Computed values

DFT (LDA) run on Ga2PSb (010) (C2/m), slab thickness = 7.3 Å finished: electron work function = 4.78 eV
vdW-DF3-opt1 run on WSb2S (010) (C2/m), slab thickness = 7.9 Å finished: electron work function = 4.52 eV
DFT (r2SCAN) run on calcium triphosphide, (110) surface slab, ca. 11 Å thick finished: electron work function = 4.02 eV
HSE03 run on Pd2Nb (010) (Immm), slab thickness = 7.8 Å finished: electron work function = 4.26 eV